a tetragonal NaBeP(1 0 0) slab in P4/nmm (film thickness 9.4 Å) was studied in WC, where its CBM depth below vacuum equals 2.5 eV. a tetragonal Fe2HfF8(1 1 0) slab in I-42m (film thickness 10.4 Å) was studied in r2SCAN+rVV10, where its CBM depth below vacuum equals 4.7 eV. A freestanding sheet of monoclinic MgV2Cl6 in C2/m (2L) was studied in r2SCAN+D3(BJ) (remark: not the ground state), where its CBM depth below vacuum equals 2.9 eV. Within HISS+SOC, the (010) surface of CdZn3Te4 in Cm (4.4 Å film) is found to have a CBM depth below vacuum of 2.8 eV. The (11-20) surface of Li4SrBi2 in R-3m (7.2 Å film) was studied in HSE12+SOC, where its CBM depth below vacuum equals 3.3 eV. A freestanding sheet of monoclinic Sn3Ge2Se10 in C2/m (2L) was studied in r2SCAN+D3(BJ), where its CBM depth below vacuum equals 5.6 eV. Within HSE03, the (001) surface of Cr2TeO6 in P42/mnm (18.3 Å film) is found to have a CBM depth below vacuum of 5.8 eV. The (010) surface of BeCdSe2 in Pmc21 (7.0 Å film) was studied in SCAN+rVV10, where its CBM depth below vacuum equals 3.4 eV.